Simulation summary

Crystal  Space group  Case  Functional  Remark  Result
MnV3  Cmmm, #65  -  HSE06  -  lowest zone-centre optic mode frequency (negative when imaginary) 156.3 cm⁻¹
Bi4CaSrO8  Cm, #8  -1.2% equibiaxial strain in (100)  HISS  -  theoretical smallest valence-to-conduction band gap at the same k-point 4.428 eV
VNbN2  Pmm2  on the lattice of TaNbN2  HSE06  -  electronic DOS in a window of about ±0.2 eV centered on the Fermi energy 0.053 states/eV per atom
Ni2InSi2  I4/mmm, #139  -  HSE06  -  theoretical energy band gap 0.0 eV
TiMo2Ni9  Fmmm  -  r2SCAN  without LO-TO splitting  highest phonon wavenumber at q = 0 (without LO–TO splitting) 279 cm⁻¹
VTiCN  R3m  at 5 GPa  HISS  -  lowest zone-centre optic mode frequency (negative when imaginary) 208.5 cm⁻¹
Al2Zn2Se3Te2  P-3m1, #164  -  r2SCAN+D3(BJ)  -  conduction-band effective mass 0.31 m_0
Pd2Ta  Immm, #71  uniaxial strain ε = -2.25% along [001]  PBEsol  without LO-TO splitting  highest phonon wavenumber at q = 0 (without LO–TO splitting) 220 cm⁻¹